{"compound": "α-cristobalite SiO2(101) with 4.9 single silanols per nm²", "system": "band of the O-H stretch of weakly hydrogen-bonded OH bonded to Si (the higher in wavenumber of 2 such; one mode per cell) at the reacting site before the step O-HfCl3* + NH3 → O-HfCl2(NH2)* + HCl (earlier: HfCl4 binds at O-H and loses Cl as HCl), 1.6 nm² cell", "method": "PBEsol", "remark": "such values missed their lab check in r2SCAN+rVV10", "harmonic frequency [cm-1]": 3611}
{"compound": "diamond cubic Si", "space_group": "Fd-3m", "system": "As on Si's site next to interstitial C, charge -1, Cs symmetry, local vibrational mode: the 2nd highest of 2, mainly a stretch of As-C", "method": "HSE06 at r²SCAN's lattice", "harmonic wavenumber for a supercell of 64 lattice sites with single-k-point sampling [cm-1]": 754}